formula  space group  method  calculated E_gap [eV]
cubic Co₇In  Fm3̄m  N12-SX  0.0